Calculated properties

compound & symmetry & method & mean density of states in a window of roughly ±0.2 eV centred on E$_{F}$ [states/eV per atom] \\
\hline
AuCu2Sn & Ama2 & PBE+rVV10L & 0.261 \\